Calculated properties

HSE06 run on CoInTi2 (space group C2/m), (100) facet, 18.5 Å film finished: electronic DOS in a window of about ±0.2 eV centered on the Fermi energy = 0.507 states/eV per atom
PET-OMat-S (machine-learned potential) run on CuRu6Ta5 (space group Immm), neutral missing ruthenium atom (14-fold site), 24-atom cell, from the pure elements finished: formation energy = 1.67 eV
r²SCAN+D3(BJ) run on AgCuY3Zn (space group I4/mmm) (remark: doubtful: the k-mesh, or the interpolation on it, may be too coarse) finished: mixing energy relative to Y3CuZn2 and Y3CuAg2 in the P4/mmm structure = 8.571 meV per atom
AM05 run on AgAl3Co2 (space group P4/mmm) finished: atomic volume = 12.8 Å^3/atom